beryllium oxide in P4$_{2}$/mnm, No. 136, +1% biaxial strain parallel to (100) by LDA => CBM effective mass 0.60 m_0